Simulation summary

We ran rev-vdW-DF2 on the adjacent Nb_W–P_S complex in free-standing monolayer 2H-WS2 (remark: not checked against measurements) and found that its formation energy when neutral (from bcc Nb, black P, bcc W and α-S) is 1.59 eV.